We ran RPBE//rev-vdW-DF2 on the dissociation of adsorbed HCOOH into adsorbed COOH and H on Rh(111) with 1.3 preadsorbed Cp ligands per nm² (1.57 nm² surface supercell) and found that its activation energy (Ea) relative to the adsorbed reactant state is 0.60 eV and its reverse Ea relative to isolated adsorbed products is 1.09 eV. We ran r2SCAN with half a core hole on an O atom (neighbours Ga at 1.85 Å (which has 4 O), Ga at 1.90 Å (5 O), In at 2.13 Å (6 O)) in a-In-Ga-O (cation ratio In:Ga = 1:2) (quenched structure 6, no defects, broadening of 1 eV, energy axis shifted so the ZnO peak matches experiment) (remark: such values missed their lab check; a learned potential made the glass) and found that its X-ray absorption onset E_onset at the O K edge (0.25 Mb criterion) is 532.57 eV, its centre of gravity of the oxygen K-edge X-ray absorption spectrum over 528–548 eV is 539.00 eV, its 1st peak energy in O K-XANES (of 2 peaks) is 534.5 eV and its O K-edge NEXAFS peak energy (2nd peak out of 2) is 538.5 eV.